Ba6ThO8 [Fm-3m] was studied in r²SCAN, where its electron density-of-states effective mass equals 1.7 m₀, its N_c at 300 K equals 5.4e+19 per cm³, its energy separation between the two lowest conduction bands equals 0.00 eV, its hole mass equals 1.8 m₀, its hole DOS mass m_dh equals 4.2 m₀ and its N_V (300 K) equals 2.2e+20 per cm³. Ba4TiSb4 [P4_2/nmc] was studied in r²SCAN+rVV10, where its electron density-of-states effective mass equals 1.3 m₀, its N_c at 300 K equals 3.6e+19 per cm³, its energy separation between the two lowest conduction bands equals 0.10 eV, its hole mass equals 0.80 m₀, its hole DOS mass m_dh equals 1.2 m₀ and its N_V (300 K) equals 3.4e+19 per cm³.